DFT results

the (107) Cd3 Ti4 surface (I4/mmm) was studied in DFT-r2SCAN, where its surface energy σ equals 1.54 J/m^2.

Within DFT-r2SCAN, B6 Ir9 Y2 (R$\bar{3}$m) is found to have a mass per unit volume of 13.96 g/cm³, a decomposition energy ΔE$_{d}$ (compound minus competing phases) of 14 meV atom⁻¹, an atomization energy per atom of 7.08 eV per atom and a Fermi-level density of states of 0.18 per eV per atom.